We ran r²SCAN on BaYHO2 in Imma and found that its ΔH_f is -2.6 eV per atom. When HgSn3Se7 in R-3, no. 148 is calculated with r²SCAN+rVV10, the ΔH_f is -0.4 eV per atom. We ran r²SCAN on Fe4Ni18AlB6 in Imm2, no. 44 and found that its ΔH_f is -0.2 eV per atom. We ran r²SCAN on InPaN2 in R-3m, no. 166 and found that its ΔH_f is -1.0 eV per atom. When Ba3Nb32VO56 in P1 is calculated with r²SCAN, the ΔH_f is -2.7 eV per atom. We ran r²SCAN+rVV10 on TiP2O7 in P21/c, no. 14 and found that its ΔH_f is -2.7 eV per atom. We ran r²SCAN+rVV10 on NaCaSb in Pnma, no. 62 and found that its ΔH_f is -1.0 eV per atom. We ran r²SCAN+rVV10 on SbO2(OH)·H2O in P21, no. 4 and found that its ΔH_f is -1.3 eV per atom.